First-principles data

Compound  Space group  Functional  Remark  Formation energy per atom [eV/atom]
CuPt-ordered In2AsSb  -  DFT-PBE  doubtful: it includes the strain energy of another functional's geometry  -0.16
Sc3SbTe6  #160  PBE+D3(BJ)  -  -0.91
ZnMg3F8  #47  DFT-PBEsol  -  -3.25
FeRu  #221  DFT (LDA)  -  0.24
MoHfN2  #164  DFT-PBE  doubtful  -0.80
Ta3SbO10  #6  SCAN  doubtful: it includes the strain energy of another functional's geometry  -2.65
CuNi  #187  DFT-PBEsol  -  0.02
PtCoRuSi6  #107  DFT-PBEsol  -  -0.49